DFT results

As₄S₄TeSe [Imm2]; rev-vdW-DF2 (remark: doubtful: the cell and its end members may not have kept one structure); mixing enthalpy with respect to I41md As₂S₂Te and I41md As₂S₂Se 3.088 meV atom⁻¹